DFT results

crystal & space group & system & method & remark & result \\
\hline
B2 RuAl & Pm-3m & Ru on Al's site & DFT (PBEsol) & not checked against measurements & change in formation energy at a hydrostatic volume change of -1.5% 41 meV; change in formation energy at a hydrostatic volume change of +1.5% -36 meV; change in formation energy at -2% biaxial strain in the (001) plane 53 meV; change in formation energy at +2% biaxial strain in the (001) plane -51 meV; change in formation energy at -1% strain under uniaxial stress along [100] 9 meV; change in formation energy at +1% strain under uniaxial stress along [100] -10 meV \\
monoclinic HfO$_2$ & - & oxygen divacancy ($\mathrm{V_{O}}$–$\mathrm{V_{O}}$), charge-state-specific ground-state geometry & hybrid DFT (HSE06) & the supercell may bias an open shell's anisotropy; not checked against measurements & change in formation energy at a hydrostatic volume change of -1.5% (charge -1, Fermi level at the valence band top) -39 meV; change in formation energy at a hydrostatic volume change of +1.5% (charge -1, Fermi level at the valence band top) 43 meV; change in formation energy at -2% biaxial strain in the (001) plane (charge -1, Fermi level at the valence band top) 36 meV; change in formation energy at +2% biaxial strain in the (001) plane (charge -1, Fermi level at the valence band top) -76 meV; change in formation energy at -1% strain under uniaxial stress along [100] (charge -1, Fermi level at the valence band top) 53 meV; change in formation energy at +1% strain under uniaxial stress along [100] (charge -1, Fermi level at the valence band top) -56 meV \\
wurtzite AlN & P63mc & Au on Al's site, in its lowest form at each charge & hybrid DFT (HSE06) & not checked against measurements & change in formation energy at a hydrostatic volume change of -1.5% (charge -1, Fermi level at the valence band top) 203 meV; change in formation energy at a hydrostatic volume change of +1.5% (charge -1, Fermi level at the valence band top) -198 meV; change in formation energy at -2% biaxial strain in the (001) plane (charge -1, Fermi level at the valence band top) 624 meV; change in formation energy at +2% biaxial strain in the (001) plane (charge -1, Fermi level at the valence band top) -657 meV; change in formation energy at -1% strain under uniaxial stress along [100] in the most favourable orientation (charge -1, Fermi level at the valence band top) 113 meV; change in formation energy at +1% strain under uniaxial stress along [100] in the most favourable orientation (charge -1, Fermi level at the valence band top) -124 meV \\
BN & F$\bar{4}$3m, cubic & boron-on-nitrogen antisite ($\mathrm{B_{N}}$), charge-state-specific ground-state geometry & hybrid DFT (HSE06) & not checked against measurements & change in formation energy at a hydrostatic volume change of -1.5% (charge -2, Fermi level at the valence band top) 211 meV; change in formation energy at a hydrostatic volume change of +1.5% (charge -2, Fermi level at the valence band top) -212 meV; change in formation energy at -2% biaxial strain in the (001) plane in the most favourable orientation (charge -2, Fermi level at the valence band top) 221 meV; change in formation energy at +2% biaxial strain in the (001) plane in the most favourable orientation (charge -2, Fermi level at the valence band top) -813 meV; change in formation energy at -1% strain under uniaxial stress along [110] in the most favourable orientation (charge -2, Fermi level at the valence band top) 4 meV; change in formation energy at +1% strain under uniaxial stress along [110] in the most favourable orientation (charge -2, Fermi level at the valence band top) -207 meV \\
diamond cubic Si & Fd-3m & C on Si's site next to interstitial N, in its lowest form at each charge & hybrid DFT (HSE06) & - & change in formation energy at a hydrostatic volume change of -1.5% (charge 0) -194 meV; change in formation energy at a hydrostatic volume change of +1.5% (charge 0) 186 meV; change in formation energy at -2% biaxial strain in the (001) plane in the most favourable orientation (charge 0) -722 meV; change in formation energy at +2% biaxial strain in the (001) plane in the most favourable orientation (charge 0) 112 meV; change in formation energy at -1% strain under uniaxial stress along [110] in the most favourable orientation (charge 0) -232 meV; change in formation energy at +1% strain under uniaxial stress along [110] in the most favourable orientation (charge 0) 12 meV \\
fluorite-type CoSi$_2$ & Fm$\bar{3}$m, cubic & gallium dopant on a silicon site ($\mathrm{Ga_{Si}}$) & DFT (PBEsol) & not checked against measurements & change in formation energy at a hydrostatic volume change of -1.5% 59 meV; change in formation energy at a hydrostatic volume change of +1.5% -58 meV; change in formation energy at -2% biaxial strain in the (001) plane 55 meV; change in formation energy at +2% biaxial strain in the (001) plane -62 meV; change in formation energy at -1% strain under uniaxial stress along [100] 9 meV; change in formation energy at +1% strain under uniaxial stress along [100] -10 meV \\
cubic diamond (C) & - & substitutional lithium ($\mathrm{Li_{C}}$), charge-state-specific ground-state geometry & hybrid DFT (HSE06) & the spin is unsure & change in formation energy at a hydrostatic volume change of -1.5% (charge +1, Fermi level at the valence band top) 240 meV; change in formation energy at a hydrostatic volume change of +1.5% (charge +1, Fermi level at the valence band top) -244 meV; change in formation energy at -2% biaxial strain in the (001) plane in the most favourable orientation (charge +1, Fermi level at the valence band top) 630 meV; change in formation energy at +2% biaxial strain in the (001) plane in the most favourable orientation (charge +1, Fermi level at the valence band top) -384 meV; change in formation energy at -1% strain under uniaxial stress along [110] in the most favourable orientation (charge +1, Fermi level at the valence band top) 114 meV; change in formation energy at +1% strain under uniaxial stress along [110] in the most favourable orientation (charge +1, Fermi level at the valence band top) -147 meV \\
beta-Si3N4 & P63/m & Si on N's site next to interstitial O, in its lowest form at each charge & hybrid DFT (HSE06) & not checked against measurements & change in formation energy at a hydrostatic volume change of -1.5% (charge -3, Fermi level at the valence band top) 236 meV; change in formation energy at a hydrostatic volume change of +1.5% (charge -3, Fermi level at the valence band top) -253 meV; change in formation energy at -2% biaxial strain in the (001) plane (charge -3, Fermi level at the valence band top) 214 meV; change in formation energy at +2% biaxial strain in the (001) plane (charge -3, Fermi level at the valence band top) -352 meV; change in formation energy at -1% strain under uniaxial stress along [100] in the most favourable orientation (charge -3, Fermi level at the valence band top) -128 meV; change in formation energy at +1% strain under uniaxial stress along [100] in the most favourable orientation (charge -3, Fermi level at the valence band top) -236 meV \\
alpha-Al2O3 & R-3c & F on O's site next to a vacancy of Al, in its lowest form at each charge & hybrid DFT (HSE06) & not checked against measurements & change in formation energy at a hydrostatic volume change of -1.5% (charge -2, Fermi level at the valence band top) 103 meV; change in formation energy at a hydrostatic volume change of +1.5% (charge -2, Fermi level at the valence band top) -120 meV; change in formation energy at -2% biaxial strain in the (001) plane (charge -2, Fermi level at the valence band top) -109 meV; change in formation energy at +2% biaxial strain in the (001) plane (charge -2, Fermi level at the valence band top) -451 meV; change in formation energy at -1% strain under uniaxial stress along [100] in the most favourable orientation (charge -2, Fermi level at the valence band top) -26 meV; change in formation energy at +1% strain under uniaxial stress along [100] in the most favourable orientation (charge -2, Fermi level at the valence band top) -83 meV \\
4H-SiC & - & silicon-site vacancy ($\mathrm{V_{Si}}$), charge-state-specific ground-state geometry & hybrid DFT (HSE06) & the spin is unsure; not checked against measurements & change in formation energy at a hydrostatic volume change of -1.5% (charge 0) 72 meV; change in formation energy at a hydrostatic volume change of +1.5% (charge 0) -85 meV; change in formation energy at -2% biaxial strain in the (001) plane (charge 0) 103 meV; change in formation energy at +2% biaxial strain in the (001) plane (charge 0) -262 meV; change in formation energy at -1% strain under uniaxial stress along [100] in the most favourable orientation (charge 0) 19 meV; change in formation energy at +1% strain under uniaxial stress along [100] in the most favourable orientation (charge 0) -60 meV \\
MnP-type NiSi & Pnma & Zn on Ni's site & DFT (PBEsol) & not checked against measurements & change in formation energy at a hydrostatic volume change of -1.5% 90 meV; change in formation energy at a hydrostatic volume change of +1.5% -89 meV; change in formation energy at -2% biaxial strain in the (001) plane 194 meV; change in formation energy at +2% biaxial strain in the (001) plane -187 meV; change in formation energy at -1% strain under uniaxial stress along [100] 6 meV; change in formation energy at +1% strain under uniaxial stress along [100] -11 meV \\
HfZrO$_4$ & Pc, monoclinic & aluminum-carbon pair ($\mathrm{Al_{Hf}}$–$\mathrm{C_{O}}$), ordered alloy, ground-state structure in each charge state & hybrid DFT (HSE06) & not checked against measurements & change in formation energy at a hydrostatic volume change of -1.5% (charge +3, Fermi level at the valence band top) 86 meV; change in formation energy at a hydrostatic volume change of +1.5% (charge +3, Fermi level at the valence band top) -110 meV; change in formation energy at -2% biaxial strain in the (001) plane (charge +3, Fermi level at the valence band top) 197 meV; change in formation energy at +2% biaxial strain in the (001) plane (charge +3, Fermi level at the valence band top) -350 meV; change in formation energy at -1% strain under uniaxial stress along [100] (charge +3, Fermi level at the valence band top) 80 meV; change in formation energy at +1% strain under uniaxial stress along [100] (charge +3, Fermi level at the valence band top) -80 meV \\
rutile GeO2 & P42/mnm & As on Ge's site, in its lowest form at each charge & hybrid DFT (HSE06) & not checked against measurements & change in formation energy at a hydrostatic volume change of -1.5% (charge -1, Fermi level at the valence band top) 257 meV; change in formation energy at a hydrostatic volume change of +1.5% (charge -1, Fermi level at the valence band top) -247 meV; change in formation energy at -2% biaxial strain in the (001) plane (charge -1, Fermi level at the valence band top) 398 meV; change in formation energy at +2% biaxial strain in the (001) plane (charge -1, Fermi level at the valence band top) -304 meV; change in formation energy at -1% strain under uniaxial stress along [100] (charge -1, Fermi level at the valence band top) 53 meV; change in formation energy at +1% strain under uniaxial stress along [100] (charge -1, Fermi level at the valence band top) -44 meV \\
c-In$_2$O$_3$ & - & fluorine dopant on an oxygen site ($\mathrm{F_{O}}$), charge-state-specific ground-state geometry & hybrid DFT (HSE06) & not checked against measurements & change in formation energy at a hydrostatic volume change of -1.5% (charge +1, Fermi level at the valence band top) 34 meV; change in formation energy at a hydrostatic volume change of +1.5% (charge +1, Fermi level at the valence band top) -35 meV; change in formation energy at -2% biaxial strain in the (001) plane in the most favourable orientation (charge +1, Fermi level at the valence band top) 63 meV; change in formation energy at +2% biaxial strain in the (001) plane in the most favourable orientation (charge +1, Fermi level at the valence band top) -33 meV; change in formation energy at -1% strain under uniaxial stress along [110] in the most favourable orientation (charge +1, Fermi level at the valence band top) 2 meV; change in formation energy at +1% strain under uniaxial stress along [110] in the most favourable orientation (charge +1, Fermi level at the valence band top) -18 meV \\
rock-salt TaC & - & silicon dopant on a tantalum site ($\mathrm{Si_{Ta}}$) & DFT (PBEsol) & not checked against measurements & change in formation energy at a hydrostatic volume change of -1.5% -112 meV; change in formation energy at a hydrostatic volume change of +1.5% 100 meV; change in formation energy at -2% biaxial strain in the (001) plane -314 meV; change in formation energy at +2% biaxial strain in the (001) plane 181 meV; change in formation energy at -1% strain under uniaxial stress along [100] -59 meV; change in formation energy at +1% strain under uniaxial stress along [100] 43 meV \\
monoclinic ZrO$_2$ & P2$_1$/c, monoclinic & titanium dopant on a zirconium site ($\mathrm{Ti_{Zr}}$), charge-state-specific ground-state geometry & hybrid DFT (HSE06) & the supercell may bias an open shell's anisotropy; not checked against measurements & change in formation energy at a hydrostatic volume change of -1.5% (charge -1, Fermi level at the valence band top) -32 meV; change in formation energy at a hydrostatic volume change of +1.5% (charge -1, Fermi level at the valence band top) 50 meV; change in formation energy at -2% biaxial strain in the (001) plane (charge -1, Fermi level at the valence band top) 0 meV; change in formation energy at +2% biaxial strain in the (001) plane (charge -1, Fermi level at the valence band top) 15 meV; change in formation energy at -1% strain under uniaxial stress along [100] (charge -1, Fermi level at the valence band top) 20 meV; change in formation energy at +1% strain under uniaxial stress along [100] (charge -1, Fermi level at the valence band top) -25 meV \\
zinc-blende InP & F-43m & O on P's site next to O on P's site, in its lowest form at each charge & hybrid DFT (HSE06) & - & change in formation energy at a hydrostatic volume change of -1.5% (charge +2, Fermi level at the valence band top) -134 meV; change in formation energy at a hydrostatic volume change of +1.5% (charge +2, Fermi level at the valence band top) 118 meV; change in formation energy at -2% biaxial strain in the (001) plane in the most favourable orientation (charge +2, Fermi level at the valence band top) -62 meV; change in formation energy at +2% biaxial strain in the (001) plane in the most favourable orientation (charge +2, Fermi level at the valence band top) 351 meV; change in formation energy at -1% strain under uniaxial stress along [110] in the most favourable orientation (charge +2, Fermi level at the valence band top) 11 meV; change in formation energy at +1% strain under uniaxial stress along [110] in the most favourable orientation (charge +2, Fermi level at the valence band top) 32 meV \\
Cu & - & substitutional antimony ($\mathrm{Sb_{Cu}}$) & DFT (PBEsol) & this method missed its lab check & change in formation energy at a hydrostatic volume change of -1.5% 178 meV; change in formation energy at a hydrostatic volume change of +1.5% -171 meV; change in formation energy at -2% biaxial strain in the (111) plane 292 meV; change in formation energy at +2% biaxial strain in the (111) plane -298 meV; change in formation energy at -1% strain under uniaxial stress along [100] 16 meV; change in formation energy at +1% strain under uniaxial stress along [100] -24 meV \\
Ir & - & substitutional rhenium ($\mathrm{Re_{Ir}}$) & DFT (PBEsol) & this method missed its lab check & change in formation energy at a hydrostatic volume change of -1.5% 12 meV; change in formation energy at a hydrostatic volume change of +1.5% -11 meV; change in formation energy at -2% biaxial strain in the (111) plane 28 meV; change in formation energy at +2% biaxial strain in the (111) plane -20 meV; change in formation energy at -1% strain under uniaxial stress along [100] 3 meV; change in formation energy at +1% strain under uniaxial stress along [100] -3 meV \\
α-Ti & P63/mmc & W on Ti's site & DFT (PBEsol) & this method missed its lab check & change in formation energy at a hydrostatic volume change of -1.5% -19 meV; change in formation energy at a hydrostatic volume change of +1.5% 21 meV; change in formation energy at -2% biaxial strain in the (001) plane -76 meV; change in formation energy at +2% biaxial strain in the (001) plane -2 meV; change in formation energy at -1% strain under uniaxial stress along [100] in the most favourable orientation -53 meV; change in formation energy at +1% strain under uniaxial stress along [100] in the most favourable orientation -58 meV \\
InGaZnO$_4$ & P2/m, monoclinic & silver dopant on a gallium site ($\mathrm{Ag_{Ga}}$), cation-ordered structure, lowest-energy configuration for each charge state & hybrid DFT (HSE06) & the supercell may bias an open shell's anisotropy; not checked against measurements & change in formation energy at a hydrostatic volume change of -1.5% (charge -1, Fermi level at the valence band top) 140 meV; change in formation energy at a hydrostatic volume change of +1.5% (charge -1, Fermi level at the valence band top) -141 meV; change in formation energy at -2% biaxial strain in the (001) plane (charge -1, Fermi level at the valence band top) 404 meV; change in formation energy at +2% biaxial strain in the (001) plane (charge -1, Fermi level at the valence band top) -352 meV; change in formation energy at -1% strain under uniaxial stress along [100] (charge -1, Fermi level at the valence band top) 34 meV; change in formation energy at +1% strain under uniaxial stress along [100] (charge -1, Fermi level at the valence band top) -36 meV \\
Ni & - & substitutional ruthenium ($\mathrm{Ru_{Ni}}$) & RPBE & this method missed its lab check & change in formation energy at a hydrostatic volume change of -1.5% 66 meV; change in formation energy at a hydrostatic volume change of +1.5% -61 meV; change in formation energy at -2% biaxial strain in the (111) plane 143 meV; change in formation energy at +2% biaxial strain in the (111) plane -101 meV; change in formation energy at -1% strain under uniaxial stress along [100] 13 meV; change in formation energy at +1% strain under uniaxial stress along [100] -11 meV \\
zinc-blende AlAs & F-43m & Si on Al's site next to interstitial H, in its lowest form at each charge & hybrid DFT (HSE06) & the pair may not be bound; not checked against measurements & change in formation energy at a hydrostatic volume change of -1.5% (charge +2, Fermi level at the valence band top) 51 meV; change in formation energy at a hydrostatic volume change of +1.5% (charge +2, Fermi level at the valence band top) -52 meV; change in formation energy at -2% biaxial strain in the (001) plane in the most favourable orientation (charge +2, Fermi level at the valence band top) 193 meV; change in formation energy at +2% biaxial strain in the (001) plane in the most favourable orientation (charge +2, Fermi level at the valence band top) 145 meV; change in formation energy at -1% strain under uniaxial stress along [110] in the most favourable orientation (charge +2, Fermi level at the valence band top) 128 meV; change in formation energy at +1% strain under uniaxial stress along [110] in the most favourable orientation (charge +2, Fermi level at the valence band top) 18 meV \\
B20 CoSi & - & palladium dopant on a cobalt site ($\mathrm{Pd_{Co}}$) & DFT (PBEsol) & not checked against measurements & change in formation energy at a hydrostatic volume change of -1.5% 140 meV; change in formation energy at a hydrostatic volume change of +1.5% -134 meV; change in formation energy at -2% biaxial strain in the (001) plane 239 meV; change in formation energy at +2% biaxial strain in the (001) plane -206 meV; change in formation energy at -1% strain under uniaxial stress along [100] 41 meV; change in formation energy at +1% strain under uniaxial stress along [100] -39 meV \\